| Compound | Symmetry | Functional | Remark | Magnetization M [Bohr magnetons per atom] |
|---|---|---|---|---|
| Mn-Fe-Co-Pt compound MnFe2CoPt2 | P2/m, no. 10 | DFT-PBE | doubtful | 1.97 |